Calculated properties

Calculations on InAl$_5$As$_6$ in Pmm2 (on the lattice of GaAl5As6) with PBEsol yield an average nearest-neighbor distance of 2.442 Å and a ⟨d$_{NN}$⟩ (In site, 4-fold coordination) of 2.580 Å.
With PBE+D3(BJ), we obtain for tetradymite-type Bi$_2$Se$_2$Te (+1.6% uniaxial strain along [11-20], other dimensions held) an average nearest-neighbor distance of 2.947 Å, a minimum distance from Bi to its nearest neighbors of 2.877 Å and a first-shell Bi bond distance (max.) of 3.236 Å.
With PBEsol, we obtain for In4AlSb5 in Imm2 (+2.25% shear strain between [100] and [001]) an average nearest-neighbor distance of 2.755 Å, a minimum distance from Al to its nearest neighbors of 2.674 Å and a first-shell Al bond distance (max.) of 2.724 Å.
Calculations on Nb5C6 in P63/mcm (on the lattice of Nb5N6) with PBEsol yield an average nearest-neighbor distance of 2.145 Å and a ⟨d$_{NN}$⟩ (C site, 5-fold coordination) of 2.154 Å.
With r²SCAN, we obtain for Mo$_2$As$_2$O in R$\bar{3}$m (+3% uniaxial strain along [0001], other dimensions held) an average nearest-neighbor distance of 2.117 Å.
With r²SCAN, we obtain for ordered SnSe$_{0.875}$Te$_{0.125}$ in C2/m (on the lattice of Ge8Se7Te) an average nearest-neighbor distance of 2.808 Å and a ⟨d$_{NN}$⟩ (Sn site, 6-fold coordination) of 2.833 Å.
With PBE, we obtain for AuInSeTe in R3m (+2.4% uniaxial strain along [0001], other dimensions held) an average nearest-neighbor distance of 2.712 Å, a minimum distance from Au to its nearest neighbors of 2.639 Å and a first-shell Au bond distance (max.) of 2.639 Å.
Calculations on Cd$_2$HfSnO$_6$ in P4/mmm (on the lattice of Sr2HfSnO6) with PBE yield an average nearest-neighbor distance of 2.220 Å and a ⟨d$_{NN}$⟩ (Cd site, 12-fold coordination) of 2.918 Å.